{"formula": "MoSi₂", "sg": "I4/mmm", "case": "V_Mo–H complex", "xc": "r²SCAN", "remark": "not checked against measurements", "log10 of the vacancies per host atom needed to trap half of the H (100 °C)": -9.8, "log10 of the vacancies per host atom needed to trap half of the H (400 °C)": -5.7, "log10 of the vacancies per host atom needed to trap half of the H (800 °C)": -3.8}